DFT results

[RPBE//r²SCAN+rVV10] Ru(0001) (clean surface), reaction PhSH → S* + C6H5* + H* (in which further bonds part too; PhSH = benzenethiol), supercell area of 1.01 nm² (remark: not checked against measurements; other bonds change too): reaction energy (from the separated reactants to the adsorbed products) = -2.81 eV
[r²SCAN+rVV10//rev-vdW-DF2] CO/TaSi2(10-12) adlayer system with Si termination, A = 1.53 nm² (remark: not checked against measurements): mean adsorption energy per adsorbate (negative if bound) (0.7 per nm²) = -1.49 eV, mean adsorption energy per adsorbate (negative if bound) (2.0 per nm²) = -1.44 eV, mean adsorption energy per adsorbate (negative if bound) (3.9 per nm²) = -1.40 eV, mean adsorption energy per adsorbate (negative if bound) (5.9 per nm²) = -1.32 eV, mean adsorption energy per adsorbate (negative if bound) (9.8 per nm²) = -0.96 eV, mean adsorption energy per adsorbate (negative if bound) (13.1 per nm²) = -0.80 eV
[PBEsol ΔSCF on r²SCAN+rVV10 geometries] SiO2 (amorphous, dried, strained and exposed Si, free OH: 1.4/nm²), C atom (bonded to 3 H and N; one of 2 alike) of intact adsorbed 1,3-dimethylimidazol-2-ylidene, 0.69 nm⁻² coverage (remark: not checked against measurements; one small patch, and a learned potential made the glass; the surface is metastable, as it has a lower form): core-level C 1s binding-energy shift (relative to C bonded to 3 H and N in gaseous IMe) = 0.50 eV
[r²SCAN+rVV10] free-standing graphene with a four-atom hole (one C and its three neighbours), 68 atoms per periodic cell of the layer: work function = 4.83 eV
[r²SCAN+rVV10] clean (110) surface of Mo, reaction SiH2* → SiH* + H* (further dissociation; following SiH4 → SiH3* + H* and then SiH3* → SiH2* + H*; the grafted Si is bonded to four Mo of the surface), surface supercell of 1.12 nm²: Si-H distance at the transition state (a bond that the reaction breaks) = 1.84 Å, lower bound on the transition state's imaginary frequency = 280 cm-1
[ωB97X-D3(BJ)] gaseous AsBr3⁺, doublet, cation of: arsenic tribromide: zero-point energy = 0.084 eV
[r²SCAN-D4//PBE0-D3(BJ)] gas-phase reaction Mo(OMe)4 → MoH(OMe)3 + HCHO (remark: not checked against measurements; the saddle lies below the separated products; a ground state's spin is unsure; the products need a change of spin): activation enthalpy at 298 K (one step) = 65.6 kJ/mol
[PBE0-D3(BJ)] gas-phase reaction ZrCp2(NMe2)2 → ZrCp2H(NMe2) + MeN=CH2 (remark: not checked against measurements): reaction enthalpy at 298 K = 158.5 kJ/mol, reaction entropy at 298 K and 1 bar = 184 J/(mol K)